C on Ga's site with added H near the interface of Al2O3 on cation-terminated In0.5Ga0.5As(001), 2.9 Å into the In0.5Ga0.5As from interface 1, the upper cation-terminated (001) face of In0.5Ga0.5As against Al2O3 by TASK (remark: one site in one model; shallow levels aren't counted; includes a wider rearrangement of the stack; the defect moves or rebonds away from this site) -> charge state stable throughout the band gap of In0.5Ga0.5As 0.00 e